First-principles data

formula & symmetry & system & method & density of states within about 0.2 eV of the Fermi energy [states/eV per atom] \\
\hline
(100) MgY$_4$In$_3$ surface & I4/mmm & 7.9 Å film & r2SCAN & 0.960 \\
(001) V$_3$SiC surface & Pnma & 16.7 Å film & HSE06 & 0.358 \\
RhPdZnAl & P4mm & (110) surface, 10.7 Å film & r2SCAN & 0.316 \\
Fr$_2$BiF$_6$ & - & thin (10-11)-oriented layer, about 8 Å thick (on the ordered crystal's own axes) & r2SCAN & 0.571 \\